- TeO2 (P-1): HSE06 calculated VBM–CBM gap 3.8 eV [measured: TeO2 (amorphous): optical gap 3.79 eV (bulk glass)]
- BeLa₂NSi (#11): r2SCAN mean atomic volume 20 Å³ per atom